Simulation summary

formula; symmetry; case; functional; result
GeBiTe3; No. 2; -; rVV10; "lattice constant a 4.336 Å; lattice constant b 7.342 Å; lattice constant c 10.44 Å"
Fe5NiAl6; No. 65; -; DFT-PBEsol; net magnetic moment 0.20 μB per atom
Cd4ZnS4Te; Imm2; -; DFT-HSE06; formation energy -0.74 eV per atom
SrAu2Ag2; No. 139; (100) surface, 8.3 Å slab; DFT-PBEsol; calculated band gap 0.00 eV